Calculated properties

We ran one-shot HSE06 on r²SCAN+rVV10 orbitals and geometries on a slab model of the orthorhombic Pca21 Hf0.5Zr0.5O2 (001) surface (free-standing, 8 cation layers) (polar axis c, Hf and Zr in alternate planes, bare, faces named by its polarization as cut) (remark: not checked against measurements; the film left that phase as it relaxed, and what it became depends on the search) and found that its slab energy in excess of the bulk crystal divided by the total area of both surfaces is 1.273 J/m^2 and its E − E(bulk monoclinic P21/c) is 329.4 meV per cation.

When a slab model of the cubic ZrO2 (110) surface (Fm-3m, free-standing, 8 cation layers) (with 3 H2O taken up on each face per 36 Å² cell) is calculated with r²SCAN on r²SCAN+rVV10 geometries (remark: not checked against measurements; the film left that phase as it relaxed, and what it became depends on the search), the slab energy in excess of the bulk crystal and free H2O at 0 K, divided by the total area of both surfaces is -0.663 J/m^2 and the E_rel w.r.t. monoclinic P21/c bulk and H2O(g) at 0 K is -21.0 meV per cation.

We ran PBEsol on r²SCAN+rVV10 geometries on a freestanding HfO2 thin film with (111) surfaces and 5 cation layers derived from the cubic P-43m structure (with 4 H2O taken up on each face per 44 Å² cell) (remark: not checked against measurements; the film left that phase as it relaxed, and what it became depends on the search) and found that its slab energy in excess of the bulk crystal and free H2O at 0 K, divided by the total area of both surfaces is -0.572 J/m^2 and its E_rel w.r.t. monoclinic P21/c bulk and H2O(g) at 0 K is -2.7 meV per cation.

When an unsupported (0001) nanosheet of 6 cation layers taken from the wurtzite polymorph of ZnO (P6_3mc) (2×2 cell, with 3 × (OH⁻ added on the positive face and H⁺ added on the negative face) per 36 Å² cell) is calculated with r²SCAN+rVV10 (remark: not checked against measurements; unsure, as the film's gap is nearly or fully closed in r2SCAN+rVV10; includes the effect of the field from its faces' net charge), the slab energy in excess of the bulk crystal and free H2O at 0 K, divided by the total area of both surfaces is 0.904 J/m^2 and the total energy referenced to the bulk P63mc wurtzite crystal and isolated H2O molecules (T = 0 K) is 169.9 meV per cation.

We ran r²SCAN on r²SCAN+rVV10 geometries on an unsupported (0001) nanosheet of 6 cation layers taken from the wurtzite polymorph of AlN (P6_3mc) (2×2 cell, with 1 × (Cl⁻ added on the positive face and H⁺ added on the negative face) per 33 Å² cell, faces named by its polarization as cut) (remark: not checked against measurements; the film left that phase as it relaxed, and what it became depends on the search) and found that its slab energy in excess of the bulk crystal and free HCl at 0 K, divided by the total area of both surfaces is 1.582 J/m^2 and its total energy referenced to the bulk P63mc wurtzite crystal and isolated HCl molecules (T = 0 K) is 274.2 meV per cation.